Simulation summary

With r2SCAN+rVV10, we obtain for one CO2 molecule in As2Se3 in the amorphous state (at one supercell's bottleneck, with a closest O–As contact of 2.84 Å and its centre 1.16 Å from the nearest atom of the empty host) (remark: a learned potential made the glass) a hop distance over the barrier of 4.1 Å, a maximum net displacement of a glass atom in the jump over the barrier of 2.3 Å, a diffusion barrier of that individual hop from its less stable site, with coarser settings of 0.36 eV and a barrier height of that single hop above the lower of its two minima, at coarser numerical settings of 0.70 eV.
With r2SCAN+rVV10, we obtain for one H2 molecule in WO3 in the amorphous state (at one supercell's bottleneck, with a closest H–O contact of 3.07 Å and its centre 3.05 Å from the nearest atom of the empty host) (remark: a learned potential made the glass; its cells are open ones, with large voids; a lower path may be missing; the top is approximate, as no saddle converged) a hop distance over the barrier of 2.0 Å, a maximum net displacement of a glass atom in the jump over the barrier of 0.0 Å, a diffusion barrier of that individual hop from its less stable site, with coarser settings of 0.01 eV and a barrier height of that single hop above the lower of its two minima, at coarser numerical settings of 0.04 eV.
Calculations on one Ar atom in amorphous LaAlO3 (at one cell's bottleneck, in a ring of 1 Al, 3 La and 4 O atoms, centred 1.14 Å from the nearest atom of the undisturbed glass, closest contact Ar to O 2.52 Å) with r2SCAN+rVV10 (remark: a learned potential made the glass; bonds of the glass change) yield a hop distance over the barrier of 5.3 Å, a maximum net displacement of a glass atom in the jump over the barrier of 1.1 Å, a diffusion barrier of that individual hop from its less stable site, with coarser settings of 0.67 eV and a barrier height of that single hop above the lower of its two minima, at coarser numerical settings of 1.66 eV.
With r2SCAN+rVV10, we obtain for one CO molecule in amorphous TiSi2O6 (at one cell's bottleneck, in a ring of 3 Ti, 4 Si and 7 O atoms, centred 1.93 Å from the nearest atom of the undisturbed glass, closest contact C to O 2.40 Å) (remark: a learned potential made the glass) a hop distance over the barrier of 5.2 Å, a maximum net displacement of a glass atom in the jump over the barrier of 0.2 Å, a diffusion barrier of that individual hop from its less stable site, with coarser settings of 0.66 eV and a barrier height of that single hop above the lower of its two minima, at coarser numerical settings of 1.16 eV.
Calculations on one He atom in Sc2O3 in the amorphous state (at one cell's bottleneck, in a ring of 5 Sc and 5 O atoms, centred 1.62 Å from the nearest atom of the undisturbed glass, closest contact He to O 2.03 Å) with r2SCAN+rVV10 (remark: a learned potential made the glass; bonds of the glass change) yield a hop distance over the barrier of 2.9 Å, a maximum net displacement of a glass atom in the jump over the barrier of 0.2 Å, a diffusion barrier of that individual hop from its less stable site, with coarser settings of 0.81 eV and a barrier height of that single hop above the lower of its two minima, at coarser numerical settings of 1.17 eV.
Calculations on one H2O molecule in amorphous MgSiO3 (at one cell's bottleneck, in a ring of 1 Mg, 5 Si and 6 O atoms, centred 1.23 Å from the nearest atom of the undisturbed glass, closest contact H to O 1.51 Å) with r2SCAN+rVV10 (remark: a learned potential made the glass; bonds of the glass change; for the intact gas, which may also react with the glass; one of the path's saddles is unconfirmed, so the barrier may be too low; a lower path may be missing) yield a hop distance over the barrier of 2.4 Å, a maximum net displacement of a glass atom in the jump over the barrier of 0.8 Å, a diffusion barrier of that individual hop from its less stable site, with coarser settings of 0.57 eV and a barrier height of that single hop above the lower of its two minima, at coarser numerical settings of 0.81 eV.
Calculations on one triplet O2 molecule in amorphous Al2O3 (at one cell's bottleneck, in a ring of 5 Al and 5 O atoms, centred 1.92 Å from the nearest atom of the undisturbed glass, closest contact O to Al 2.14 Å) with r2SCAN+rVV10 (remark: a learned potential made the glass; the search can miss sites where the gas takes an electron or reacts; for the intact gas, which may also react with the glass; the gas is partly an ion, which semilocal DFT favours; some of the gas's spin passes to the glass; a lower path may be missing) yield a hop distance over the barrier of 1.7 Å, a maximum net displacement of a glass atom in the jump over the barrier of 0.4 Å, a diffusion barrier of that individual hop from its less stable site, with coarser settings of 0.53 eV and a barrier height of that single hop above the lower of its two minima, at coarser numerical settings of 0.68 eV.
Calculations on one Kr atom in amorphous Ta2O5 (at one cell's bottleneck, in a ring of 8 Ta and 8 O atoms, centred 1.63 Å from the nearest atom of the undisturbed glass, closest contact Kr to O 2.58 Å) with r2SCAN+rVV10 (remark: a learned potential made the glass; bonds of the glass change) yield a hop distance over the barrier of 4.8 Å, a maximum net displacement of a glass atom in the jump over the barrier of 1.5 Å, a diffusion barrier of that individual hop from its less stable site, with coarser settings of 0.78 eV and a barrier height of that single hop above the lower of its two minima, at coarser numerical settings of 2.22 eV.